the (100) CuAsTe surface (space group Pnma, orthorhombic) was studied in RPBE (remark: on (100), next to Cu and Te, at a higher saddle than the lowest, with the bond at 1.43 Å), where its RPBE transition-state energy for O2 dissociation equals 1.05 eV.